HfO2 in the monoclinic P21/c structure with 3.12% O-site vacancies, uncompensated, clamped to the polar phase's (001) plane at +2% biaxial strain, in its own lowest orientation, Hf32O62 cell by r²SCAN+rVV10 -> density (ρ) 10.127 g/cm3, effective polar-mode frequency 350 cm⁻¹
wurtzite Al0.67Sc0.33N doped with Hf (12.5% of cation sites), charge-compensated by cation vacancies (4.17% of cation sites), stress-free, one quasi-random Al24Sc16Hf6N48 cell by r²SCAN+rVV10 -> density (ρ) 4.528 g/cm3, effective polar phonon frequency perpendicular to c 591 cm⁻¹, effective polar phonon frequency along c 388 cm⁻¹
monoclinic (P21/c) ZrO2 with Mg on 3.12% of the cation sites and compensating vacancies on 1.56% of the O sites, clamped to the polar phase's (001) plane at -1% biaxial strain, in its own lowest orientation, one quasi-random Zr31MgO63 cell by r²SCAN+rVV10 -> density (ρ) 5.823 g/cm3, effective polar-mode frequency 360 cm⁻¹
scandium-doped ZrO2, monoclinic P21/c polymorph, 6.25% cation-site substitution, 1.56% of O sites vacant as compensation, clamped to the polar phase's (001) plane at 0% biaxial strain, in its own lowest orientation, one quasi-random Zr30Sc2O63 cell by r²SCAN+rVV10 -> density (ρ) 5.722 g/cm3, effective polar-mode frequency 351 cm⁻¹
charge-compensated Sr-doped tetragonal HfO2 (P42/nmc) with Sr on 3.12% of cation sites and vacancies on 1.56% of O sites, stress-free, one quasi-random Hf31SrO63 cell by r²SCAN+rVV10 (remark: the tetragonal cell is distorted, and is tetragonal only on average; the atoms moved further after the cell was relaxed, which leaves some stress) -> density (ρ) 10.300 g/cm3, effective polar-mode frequency 249 cm⁻¹
undoped tetragonal Hf0.5Zr0.5O2 (P42/nmc) with charge-uncompensated vacancies on 3.12% of O sites, clamped to the polar phase's (111) plane at +2% biaxial strain, in its own lowest orientation, one quasi-random Hf16Zr16O62 cell by r²SCAN+rVV10 (remark: the tetragonal cell is distorted, and is tetragonal only on average) -> density (ρ) 8.163 g/cm3, effective polar-mode frequency 237 cm⁻¹
wurtzite Al0.67Sc0.33N with La on 8.33% of the cation sites, (0001) film at +3% biaxial strain, one quasi-random Al28Sc16La4N48 cell by r²SCAN+rVV10 -> density (ρ) 3.743 g/cm3, effective polar phonon frequency perpendicular to c 516 cm⁻¹, effective polar phonon frequency along c 393 cm⁻¹
TaC (space group Fm-3m), N randomly substituted for C, 12.0 per 100 lattice sites, or 24% of the C sites by DFT (PBEsol) -> D_calc 14.8 g/cm3, volumetric strain with respect to the ideal crystal with an equal number of sites (error bar of at least 0.5 percentage points) -0.8 %
TaN (space group Fm-3m), O randomly substituted for N, 12.0 per 100 lattice sites, or 24% of the N sites by DFT (PBEsol) (remark: the perfect host distorts too; the lattice partly rebuilt itself on relaxing; a cell changed shape, which a film might not allow) -> D_calc 14.7 g/cm3, volumetric strain with respect to the ideal crystal with an equal number of sites (error bar of at least 0.5 percentage points) 5.1 %
MoSi2 (space group I4/mmm), P randomly substituted for Si, 5.8 per 100 lattice sites, or 9% of the Si sites by DFT (PBEsol) -> D_calc 6.38 g/cm3, volumetric strain with respect to the ideal crystal with an equal number of sites (error bar of at least 0.5 percentage points) -0.2 %
polar orthorhombic HfO2 (space group 29) with cation-site Y at 6.25% and compensating O vacancies on 1.56% of the O sublattice, stress-free, one quasi-random Hf30Y2O63 cell by r²SCAN+rVV10 -> density (ρ) 10.136 g/cm3, effective polar-mode frequency 305 cm⁻¹
WSi2 (space group I4/mmm), Si randomly substituted for W, 12.2 per 100 lattice sites, or 37% of the W sites by DFT (PBEsol) (remark: the lattice partly rebuilt itself on relaxing) -> D_calc 7.25 g/cm3, volumetric strain with respect to the ideal crystal with an equal number of sites (error bar of at least 0.5 percentage points) 4.7 %
polar orthorhombic (Pca21) ZrO2 with Y on 9.38% of the cation sites and V on 9.38% of the cation sites, stress-free, one quasi-random Zr26Y3V3O64 cell by r²SCAN+rVV10 (remark: the polar phase is strongly distorted) -> density (ρ) 5.758 g/cm3, effective polar-mode frequency 238 cm⁻¹
V- and N-doped o-Hf0.5Zr0.5O2 (Pca2₁), V on 12.5% of cation sites and N on 6.25% of anion sites, stress-free, one quasi-random Hf14Zr14V4O60N4 cell by r²SCAN+rVV10 -> density (ρ) 7.729 g/cm3, effective polar-mode frequency 284 cm⁻¹
monoclinic (P21/c) Hf0.5Zr0.5O2 with Lu on 12.5% of the cation sites and Ta on 12.5% of the cation sites, stress-free, one quasi-random Hf12Zr12Lu4Ta4O64 cell by r²SCAN+rVV10 -> density (ρ) 8.526 g/cm3, effective polar-mode frequency 340 cm⁻¹
wurtzite ZnO with Sr on 33.3% of the cation sites, stress-free, one quasi-random Zn32Sr16O48 cell by r²SCAN+rVV10 -> density (ρ) 5.265 g/cm3, effective polar phonon frequency perpendicular to c 304 cm⁻¹, effective polar phonon frequency along c 240 cm⁻¹